First-principles data

| compound | symmetry | system | theory | remark | result | measured |
|---|---|---|---|---|---|---|
| ordered MgZn$_{0.25}$Cd$_{0.75}$Ga | P$\bar{4}$3m | - | GGA-PBEsol | - | E$_{f}$ 0.0 eV/atom | - |
| Hf$_{2}$NbTiN$_{4}$ | Pmm2 | - | GGA-PBEsol | - | B$_{0}$ 290 GPa | - |
| MoSi2-type Ti$_{2}$Pd | I4/mmm | +1.5% biaxial strain in the (110) plane | HSE | - | computed band-gap energy 0.0 eV | - |
| Zn$_{2}$C | P6$_{3}$/mmc | - | r²SCAN | - | E$_{f}$ 0.9 eV/atom | - |
| Ca$_{3}$MgSc$_{2}$Ag$_{6}$ | I4mm | - | PET-OMAD-S (machine-learned potential) | - | v$_{t}$ (polycrystal) 1.946 km/s; Debye temperature Θ$_{D}$ from the average sound velocity 233.6 K | - |
| SrHSBr | P6$_{3}$mc | - | HSE06+BSE | - | binding energy E$_{b}$ of the lowest-energy direct exciton 1.090 eV; refractive index at 589 nm including excitonic effects 1.927 | - |
| rock salt ZnO | - | -0.75% uniaxial strain along [001] | HSE | - | computed min. direct gap 3.861 eV | unstrained ZnO (P63mc): band gap 3.4 eV (0 K) |
| ordered Mg$_{0.25}$Cd$_{0.25}$Zn$_{0.5}$S | P3m1 | - | PET-OMat-S+D3(BJ) (machine-learned potential) | - | B$_{0}$ 66 GPa | - |
| Rb2Li2PbO4 | C2/m | - | MACE-MPA-0 (machine-learned potential) | - | B$_{0}$ 57 GPa | - |
| CrIr$_{2}$ | C2/m | - | vdW-DF-cx | - | average DOS within approximately ±0.4 eV of the Fermi level 1.015 states/eV per atom; maximum spin magnetic moment on a single atom 0.822 μ_B | - |
| Ba$_{2}$Er$_{2}$O$_{5}$ | C2/m | - | GGA-PBEsol | - | maximum spin magnetic moment on a single atom 2.861 μ_B | - |
| GaAl3BP5 | R3m | +2% biaxial strain in the (0001) plane, other dimensions held | GGA-PBEsol | without LO-TO splitting | ω$_{max}$(Γ) 708 cm-1 | - |
| Cs2CdZnP2 | P-6m2 | - | GGA-PBEsol | - | orientationally averaged effective hole mass (harmonic average) 0.148 m_0 | - |
| InGa$_{2}$P$_{3}$ | I$\bar{4}$m2 | -1.2% biaxial strain in the (001) plane | HSE | - | computed min. direct gap 2.112 eV; total energy per atom referenced to zero strain 2.656 meV per atom; average of the two in-plane principal stresses (tension taken as positive) -1.606 GPa | - |
| K2NaIBr2 | Immm | - | HSE | - | V/N 36 Å^3/atom | - |
| ordered SrS$_{0.5}$Se$_{0.5}$ | R$\bar{3}$m | - | r²SCAN-L | - | V/N 29 Å^3/atom | - |
| PbCdSn2S4 | P2/m | - | DFT-LDA | without LO-TO splitting | ω$_{max}$(Γ) 243 cm-1 | - |
| Al2InBNP3 | Cm | - | r²SCAN | - | nearest-neighbor distance averaged over Al atoms 2.092 Å; nearest-neighbor distance averaged over In atoms 2.297 Å | - |
| ordered Ca$_{2}$NCl$_{0.5}$I$_{0.5}$ | R$\bar{3}$m | +1.2% biaxial strain in the (11-20) plane | GGA-PBEsol | - | V/N 21 Å^3/atom | - |
| Sr$_{2}$PtSe | R$\bar{3}$m | - | PET-OMat-S+D3(BJ) (machine-learned potential) | without LO-TO splitting | ω$_{max}$(Γ) 167 cm-1 | - |
| ScIrCoAl | F$\bar{4}$3m | - | GGA-PBEsol | - | lowest optical phonon frequency at Γ (imaginary shown as negative) 194.4 cm-1 | - |
| HfS | I4$_{1}$md | -3% biaxial strain in the (001) plane, other dimensions held | HSE | - | total energy per atom referenced to zero strain 41.95 meV per atom; average of the two in-plane principal stresses (tension taken as positive) -14.12 GPa | - |
| RbAgS | P4/nmm | - | HSE | - | computed min. direct gap 1.632 eV | - |
| Li$_{3}$H$_{3}$I$_{2}$ClBr$_{3}$ | Cm | +1% biaxial strain in the (001) plane, other dimensions held | r²SCAN+D3(BJ)-ATM | - | orientationally averaged electronic relative permittivity ε$_{r}$,∞ 2.772; directionally averaged long-wavelength refractive index 1.665 | - |
| LiFeO$_{3}$ | R$\bar{3}$ | - | BEEF-vdW | - | maximum spin magnetic moment on a single atom 2.222 μ_B | - |
| rhombohedral Bi$_{2}$Te$_{3}$ | - | - | r²SCAN+D3(BJ) | doubtful | lattice thermal conductivity parallel to c (300 K) 0.609 W m⁻¹ K⁻¹ | thermal conductivity 1.29 W/(m K) (single crystal, along c) |
| Ag$_{2}$CdSiSe$_{4}$ | I$\bar{4}$2m | -0.5% uniaxial strain along [001] | r²SCAN | without LO-TO splitting | ω$_{max}$(Γ) 406 cm-1 | - |
| ordered AlP$_{0.25}$As$_{0.75}$ | Pmm2 | - | DFT-LDA | doubtful | orientationally averaged effective hole mass (harmonic average) 0.282 m_0 | - |
| Hg2SiGeTe2 | Pm | - | HSE | doubtful: it includes the strain energy of another functional's geometry | E$_{mix}$ (ref. HgGeTe and HgSiTe, both P3m1) 3.461 meV per atom | - |
| BaLaZn$_{3}$In | P3m1 | - | HSE | - | B$_{0}$ 39 GPa | - |
| ordered W$_{0.5}$Mo$_{0.5}$S$_{2}$ | P$\bar{6}$m2 | +3% biaxial strain in the (0001) plane | rev-vdW-DF2 | - | total energy per atom referenced to zero strain 26.70 meV per atom; average of the two in-plane principal stresses (tension taken as positive) 7.580 GPa | - |
| ZrW$_{2}$S$_{2}$Se$_{4}$ | P$\bar{3}$m1 | - | optB88-vdW | - | V/N 22 Å^3/atom | - |